When Ti2GaSi (Amm2) is calculated with DFT (r2SCAN), the abs. cross section per particle volume (small sphere in water, 400–700 nm) is 15 μm²/μm³ and the abs. cross section per particle volume (small sphere in water, 700–1350 nm) is 5.3 μm²/μm³.
We ran DFT (r2SCAN) on Hf12InAl3 (P4/mmm) and found that its imaginary part of the interband dielectric function at 0.5 eV is 60, its imaginary part of the interband dielectric function at 0.75 eV is 56, its imaginary part of the interband dielectric function at 1 eV is 53, its imaginary part of the interband dielectric function at 1.25 eV is 44, its imaginary part of the interband dielectric function at 1.5 eV is 31 and its imaginary part of the interband dielectric function at 2 eV is 30.
We ran r2SCAN+rVV10 on AuAlS2 (Ibam) and found that its volume is 21.3 Å³ per atom.
When TlRhMo2O8 (P-3m1) is calculated with DFT (r2SCAN), the ΔEf is -1.72 eV atom⁻¹.
We ran DFT (r2SCAN) on Mg5In4Bi (P4/mmm) and found that its ε1 at 633 nm is -21 and its absorptive part ε2 of the complex permittivity for 633 nm light is 16.
We ran DFT (r2SCAN) on BaAlF6 (Fm-3m) and found that its largest on-site spin moment (sphere-integrated) is 0.16 μB.
We ran r2SCAN+U on ScMoO4 (Pbcn) and found that its average Bader volume per Sc atom is 8.5 Å^3, its average Bader volume per Mo atom is 9.4 Å^3 and its average Bader volume per O atom is 12.8 Å^3.
We ran DFT (r2SCAN) on RuPdAl2 (P4/mmm) and found that its volume is 13.7 Å³ per atom.